Tl2Tb2HfS6 [C2/m]; r2SCAN+rVV10 shifted to the HSE06 gap; refractive index at 589 nm (nearly perpendicular to the bc plane) 2.68; refractive index at 589 nm (along b) 2.74; refractive index at 589 nm (at 3° from c) 2.77
Tl3AcSc2Te6 [C2/m]; r2SCAN+rVV10; nearest neighbours (Sc–Te) 2.95 Å; nearest neighbours (Ac–Te) 3.25 Å; nearest neighbours (Tl–Te) 3.30 Å
AgVAsO6 [C2/c]; r2SCAN; elastic constant (C11) 297 GPa; elastic constant (C12) 139 GPa; elastic constant (C13) 64.2 GPa; elastic constant (C22) 232 GPa; elastic constant (C23) 39.4 GPa; elastic constant (C33) 124 GPa
gallium [P-1]; r2SCAN; electrons per atom (filled shells, Ga 4s) 1.1; band centre from the Fermi level (filled shells, Ga 4s) -5.67 eV; electrons per atom (filled shells, Ga 4p) 1.8; band centre from the Fermi level (filled shells, Ga 4p) -4.13 eV